Calculated properties

[DD-RSH-CAM] InAl3P4 in P-43m, Cu on In's site, an ordered alloy: shortest Cu–P separation, defect charge 0 = 2.35 Å, Cu off-site displacement, q = 0 = 0.16 Å, shortest Cu–P separation, defect charge -1 = 2.39 Å, Cu off-site displacement, q = -1 = 0.01 Å, shortest Cu–P separation, defect charge -2 = 2.36 Å, Cu off-site displacement, q = -2 = 0.00 Å